Formula  Symmetry  System  Theory  Remark  Result  measured
Cr2MnV  F-43m, #216  (110) surface plane, film thickness 4.0 Å  r²SCAN  doubtful: the cells may be in different spin or electronic states, so their differences needn't come from the stated change  surface energy 2.38 J/m2  -
yttrium indium oxide  Pnma, #62  (001) surface plane, film thickness 10.9 Å  r²SCAN  -  ionization potential 5.85 eV  -
AgCuGa4VZr  Pmm2, #25  -  WC  -  density of states within about 0.4 eV of the Fermi level 0.646 states/eV per atom  -
Ag3BiSe4  Pmn2_1, #31  -  HSE12s  -  density of states within about 0.4 eV of the Fermi level 0.205 states/eV per atom  -
BaBiLi  P6_3/mmc, #194  (11-20) surface plane, film thickness 9.9 Å  mBEEF  -  ionization potential 3.29 eV  -
Cs2F5MoO  I4mm, #107  -  r²SCAN  -  volume 21.1 Å³/atom  -
Cd3Hg9Mg3P2Te13  P1, #1  dopants far apart  r²SCAN  -  shortest distance between the two P atoms 7.746 Å  -
As4Ga4In3P3  Cm, #8  Si atom occupying a P lattice site (SiP) (site 2 of 3), 1 in every 9 substituted  PET-OMat-S+D3(BJ) (machine-learned potential)  -  substitution energy 1.65 eV  -
Co3VZr2  P6_3/mmc, #194  (10-10) surface plane, film thickness 4.3 Å  r²SCAN  doubtful  mean distance to the nearest neighbour 2.478 Å; distance between the film's outermost nuclei 3.196 Å; shortest distance between two atoms 2.343 Å  -
Ba3La4O9  R3  P substituting for O (site 3 of 3), 1 in 18  PBEsol  -  substitution energy 5.19 eV  -
O4PtSn  I4_1md, #109  (110) surface plane, film thickness 6.9 Å  r²SCAN  -  ionization potential 6.91 eV  -
Ra2TeF2  I4/mmm  -  HSE12s  -  computed band gap 3.30 eV  -
Co2Mo3NiSi3  P3m1, #156  (11-20) surface plane, film thickness 7.6 Å  r²SCAN  -  work function 4.55 eV  -
In2N4ScY  P2/m, #10  Pb atom occupying a Sc lattice site (PbSc), 1 in every 4 substituted  r²SCAN  doubtful  net spin moment of the cell 0.333 μB; largest spin moment on one atom 0.058 μB  -
Bi2PbS4  R-3m, #166  neutral Bi vacancy (VBi), relative to the pure elements, supercell of 28 atoms  rVV10  -  formation energy 3.85 eV  -
Ni2Ti3W  P4/mmm, #123  (101) surface plane, film thickness 11.7 Å  SOGGA  doubtful: it includes the strain energy of another functional's geometry  surface energy 2.83 J/m2  -
pentamolybdenum trisilicide  C2/c, #15  Li atom occupying a Si lattice site (LiSi) (next to 8 Mo and 2 Si), 1 in every 12 substituted  HSE06  -  substitution energy 1.76 eV  -
AlInSi2S6  P312  -  rev-vdW-DF2  -  electron effective mass 0.22 m_e  -
AgInMg2S4  I-42m, #121  Bi atom occupying a Mg lattice site (BiMg), 1 in every 10 substituted  PET-OMat-S (machine-learned potential)  -  substitution energy 3.25 eV  -
FeTa2V  Fm-3m, #225  (110) surface plane, film thickness 10.8 Å  HISS  -  density of states within about 0.2 eV of the Fermi level 0.578 states/eV per atom  -
CCs  Pnma, #62  -  HSE06  doubtful: the cell isn't fully relaxed  computed band gap 4.29 eV  -
BiSbTe3  -  ultrathin sheet  PBEsol+D3  -  ionization potential 5.03 eV  -
La2MoO6  I4_1/acd, #142  Cu atom occupying a Mo lattice site (CuMo), 1 in every 4 substituted  r2SCAN+rVV10  doubtful: it includes the strain energy of another functional's geometry  substitution energy 11.54 eV  -
titanium aluminum carbide 312 MAX phase  -  B atom occupying a C lattice site (BC), 1 in every 16 substituted  PBEsol  -  substitution energy 1.46 eV  -
Au3Ag  I4/mmm  (100) surface, 4.1 Å film  mBEEF  doubtful  work function 5.08 eV  -
InMg2Rh3  Cmmm, #65  (010) surface plane, film thickness 13.2 Å  PET-OMat-S (machine-learned potential)  -  surface energy 1.54 J/m2  -
TiS3  P21/m  Fe substituting for Ti, 1 in 8  r2SCAN+rVV10  -  computed widest gap near the Fermi level 0.758 eV; computed gap between filled and empty levels 0.758 eV  undoped TiS3 (P21/m): band gap 1.3 eV
Cl4ORuTl  -  Se atom occupying a Cl lattice site (SeCl) in a sheet, 1 in every 16 substituted  optPBE-vdW  doubtful: it includes the strain energy of another functional's geometry  substitution energy 1.50 eV  -
HfZr7O4  Cm  -  PBEsol  -  formation energy -1.90 eV/atom  -
P2Rh2Sr  P3_221, #154  neutral Rh self-interstitial (Rh_i), 30 atoms per supercell  r²SCAN  -  largest shift of a host atom 0.523 Å  -
CuGeSr  I4_1md, #109  -  r2SCAN+D3(BJ)-ATM  -  computed band gap 0.00 eV  -
AlCr3Mn2Se8  R-3m, #166  -  MACE-MPA-0 (machine-learned potential)  -  bulk modulus 68 GPa  -